Calculated properties

Calculations on arsenic(III) selenide in R-3m, No. 166 with r2SCAN with spin–orbit coupling yield a magnitude of the valence-band spin splitting of 0.00 meV, a spin-splitting parameter α of the valence band of 0.00 eV Å, a conduction-band spin splitting Δ_c of 0.00 meV and a conduction-band spin-splitting coefficient α of 0.00 eV Å. With r2SCAN+U+rVV10, we obtain for K2MnInBr6 in P-1 an In 5p orbital occupancy per atom of 1.2, a Br 4p orbital occupancy per atom of 5.6 and a DOS-weighted average of E − E_VBM over occupied Br 4p states of -2.92 eV. Calculations on C14H26Mo2N3NaO17 in P1, No. 1 with r2SCAN+U+rVV10 yield a C24 of 0.6 GPa, a C25 of 4.3 GPa, a C26 of 2.7 GPa, a C34 of -1.1 GPa, a C35 of 5.2 GPa and a C36 of -1.8 GPa. With r2SCAN shifted to the HSE06 gap, we obtain for AgMgF3 in Pnma, No. 62 a long-wavelength limit of the optical refractive index n_∞ of 1.57, an optical permittivity ε_opt of 2.46, a real refractive index (589 nm) of 1.58, a long-wavelength birefringence of 0.002, a birefringence at 589 nm of 0.002 and an Abbe number of 64. Calculations on VNi2Rh6 in C2/m with r2SCAN yield a V 3d orbital occupancy per atom of 3.8, a V 3d-band center vs. E_F (occupied states) of -2.37 eV, a Ni 3d orbital occupancy per atom of 8.7, a Ni 3d-band center vs. E_F (occupied states) of -2.00 eV, a Rh 4d orbital occupancy per atom of 8.2 and a Rh 4d-band center vs. E_F (occupied states) of -3.06 eV. Calculations on Y2Rh2O7 in Fd-3m with r2SCAN yield a volume magnetization μ_0M of 0.18 T and a spin polarisation at the Fermi level of -100 %. With r2SCAN+rVV10, we obtain for C12H18BaN8O10 in C2 a Ba 5p orbital occupancy per atom of 6.0, a DOS-weighted average of E − E_VBM over occupied Ba 5p states of -10.82 eV, a C 2p orbital occupancy per atom of 2.6, a DOS-weighted average of E − E_VBM over occupied C 2p states of -5.49 eV, an O 2p orbital occupancy per atom of 4.6 and a DOS-weighted average of E − E_VBM over occupied O 2p states of -3.53 eV. With r2SCAN+rVV10 shifted to the HSE06 gap, we obtain for Cs4AgIBr2 in P2/m, No. 10 a long-wavelength limit of the optical refractive index n_∞ of 1.82, an optical permittivity ε_opt of 3.30, a real refractive index (589 nm) of 1.98, a long-wavelength birefringence of 0.018, a birefringence at 589 nm of 0.087 and a lowest photon energy with direct absorption coefficient α_dir ≥ 1 μm⁻¹ of 2.66 eV. With r2SCAN, we obtain for Mg2Co3Si in R-3m a C11 of 250 GPa, a C12 of 88.6 GPa, a C13 of 56.2 GPa, a C33 of 260 GPa, a C44 of 66.4 GPa and a C14 of 17.3 GPa. Calculations on Rh2Ge in P6_3/mmc, No. 194 with r2SCAN yield a calculated E_gap of 0.00 eV. With r2SCAN, we obtain for Y2Pd3Ge4 in Cmce, No. 64 a Pd–Ge nearest-neighbor distance of 2.51 angstrom and an Y–Ge nearest-neighbor distance of 3.02 angstrom. Calculations on Ca2Ag3Al in P63/mmc with r2SCAN yield a CIELAB lightness L* of 87, an a* value of -1, a yellowness (b*) of 5 and a C*_ab of 5. With r2SCAN shifted to the HSE06 gap, we obtain for SrZnPF in P4/nmm an ordinary index n_o at 589 nm (E ⊥ c) of 2.83 and a n (E ∥ c, λ = 589 nm) of 2.52. With r2SCAN, we obtain for Fe2MnAl in Immm an aluminum electric field gradient (V_zz) of 0.77 ×10²¹ V/m², an asymmetry parameter of the electric field gradient at Al of 0.03, a magnitude of C_Q(Al) of 2.73 MHz and a frequency of the uppermost Al NQR line of 0.818 MHz. With r2SCAN, we obtain for PdAgZn2 in Fm-3m, No. 225 an interband ε_2 at 0.5 eV of 11, an interband ε_2 at 0.75 eV of 3.5, an interband ε_2 at 1 eV of 1.9, an interband ε_2 at 1.25 eV of 1.2, an interband ε_2 at 1.5 eV of 0.70 and an interband ε_2 at 2 eV of 0.38. Calculations on CaHCl2 in C2/m, No. 12 with r2SCAN yield a r2SCAN-calculated gap in the absence of spin-orbit effects of 6.15 eV. With r2SCAN, we obtain for RbKBeH4 in Cmcm, No. 63 a Be–H nearest-neighbor distance of 1.44 angstrom, a K–H nearest-neighbor distance of 2.72 angstrom and a Rb–H nearest-neighbor distance of 2.73 angstrom. Calculations on SrPd9Ge2 in I4_1/amd, No. 141 with r2SCAN yield a Pd–Ge nearest-neighbor distance of 2.57 angstrom, a shortest Pd–Pd distance of 2.69 angstrom and a Sr–Pd nearest-neighbor distance of 3.30 angstrom. With r2SCAN+rVV10, we obtain for Rb2NaCeAt6 in Fm-3m, No. 225 a rubidium electric field gradient (V_zz) of 0.00 ×10²¹ V/m², a sodium electric field gradient (V_zz) of 0.00 ×10²¹ V/m², a cerium electric field gradient (V_zz) of 0.00 ×10²¹ V/m², an astatine electric field gradient (V_zz) of 16.7 ×10²¹ V/m² and an asymmetry parameter of the electric field gradient at At of 0.00. With r2SCAN, we obtain for MgAl2O4 in R3m a calculated direct gap E_g^dir of 5.36 eV. Calculations on CaRh2RuO6 in R3, No. 146 with r2SCAN yield a total magnetic moment per atom of 0.20 μ_B/atom. With r2SCAN, we obtain for Rh2Pt3Sn in Fddd, No. 70 a Bader volume averaged over Rh sites of 14.8 Å^3, a Bader volume averaged over Pt sites of 16.5 Å^3 and a Bader volume averaged over Sn sites of 13.9 Å^3. Calculations on Ca2Ni3PdAs4 in P-4m2, No. 115 with r2SCAN yield a ρ × λ (worst axis) of 20.9 ×10⁻¹⁶ Ω m². With r2SCAN, we obtain for beta1-NiZn a CIELAB lightness L* of 80, an a* value of -3, a yellowness (b*) of 14 and a C*_ab of 14. Calculations on Ca2Ni3AuGe4 in P-4m2, No. 115 with r2SCAN yield a reflectance at 450 nm of 44 %, a reflectance at 550 nm of 53 %, a reflectance at 633 nm of 60 % and a reflectance at 650 nm of 61 %. Calculations on lithium strontium aluminum fluoride in P2_1/c, No. 14 with r2SCAN yield a Bader volume averaged over Li sites of 3.1 Å^3, a Bader volume averaged over Sr sites of 16.5 Å^3, a Bader volume averaged over Al sites of 3.0 Å^3 and a Bader volume averaged over F sites of 14.1 Å^3. With r2SCAN shifted to the HSE06 gap, we obtain for SrCaSn2O6 in Pmc21 a n (E ∥ a, λ = 589 nm) of 1.96, a refractive index along the b axis at 589 nm of 1.97 and a n (E ∥ c, λ = 589 nm) of 1.96. With r2SCAN, we obtain for ScCo3Si7 in R-3c, No. 167 an average net Bader charge per Sc atom of 1.63 e, an average net Bader charge per Co atom of -0.90 e and an average net Bader charge per Si atom of 0.15 e. With r2SCAN, we obtain for YMn4Al8 in I4/mmm, No. 139 an average net Bader charge per Y atom of 1.57 e, an average net Bader charge per Mn atom of -1.19 e and an average net Bader charge per Al atom of 0.40 e. With r2SCAN+rVV10, we obtain for Cs3SnSb3 in Cm, No. 8 a Bader volume averaged over Cs sites of 42.7 Å^3, a Bader volume averaged over Sn sites of 37.3 Å^3 and a Bader volume averaged over Sb sites of 47.3 Å^3. With r2SCAN, we obtain for type-I clathrate Ba4Si23 an average net Bader charge per Ba atom of 1.25 e and an average net Bader charge per Si atom of -0.22 e. Calculations on Zr2SnN in R-3m, No. 166 with r2SCAN yield a Zr 4d PDOS at E_F (states/eV/Zr atom) of 0.66, a Sn 5s PDOS at E_F (states/eV/Sn atom) of 0.037, a Sn 5p PDOS at E_F (states/eV/Sn atom) of 0.25 and a N 2p PDOS at E_F (states/eV/N atom) of 0.068.